Calculated properties

We ran r2SCAN on Bi2FeSbO8 (space group Cmmm, no. 65) and found that its mean atomic spin moment of iron including its induced spin density is 4.07 Bohr magnetons.
We ran r2SCAN+U+rVV10 on C3H9Cl3MnN2O2 (space group Pca21, no. 29) and found that its mean atomic spin moment of manganese including its induced spin density is 5 Bohr magnetons.
We ran r2SCAN on MoMn3N (space group Pm-3m, no. 221) and found that its mean atomic spin moment of manganese including its induced spin density is 2.37 Bohr magnetons.
When KGdSiSe4 (space group P21) is calculated with r2SCAN+rVV10, the mean atomic spin moment of gadolinium including its induced spin density is 7 Bohr magnetons.
When ScMgTi (space group P4/nmm, no. 129) is calculated with r2SCAN (remark: With all its spins parallel, the crystal lies 52 meV per spin above this order in r2SCAN, which is far less than in the model. So its spins don't follow the model, and none of these values can be relied on), the mean atomic spin moment of titanium including its induced spin density is 1.42 Bohr magnetons.
We ran r2SCAN+U on PbVWO6 (space group C2, no. 5) and found that its mean atomic spin moment of vanadium including its induced spin density is 1 Bohr magnetons.
We ran r2SCAN on La8CoRh2Pt (space group P2/m, no. 10) and found that its mean atomic spin moment of cobalt including its induced spin density is 0.11 Bohr magnetons.
When Ba2CoTaO6 (space group Immm, no. 71) is calculated with r2SCAN, the mean atomic spin moment of cobalt including its induced spin density is 3.92 Bohr magnetons.